{"compound": "(001) K₄Au₈Ga surface", "space_group": "C2/m, no. 12", "method": "r²SCAN", "surface energy [J/m2]": 0.52}
{"compound": "delafossite CuScO₂", "space_group": "R3̄m, no. 166", "method": "r²SCAN", "shear modulus [GPa]": 49, "Young's modulus [GPa]": 133}
{"compound": "Mn₃Co", "space_group": "Cmcm, no. 63", "method": "r²SCAN", "volume [Å³/atom]": 12.9}
{"compound": "CdAs₂", "space_group": "P4₃2₁2, no. 96", "method": "HSE06", "net magnetic moment [μB/atom]": 0.00}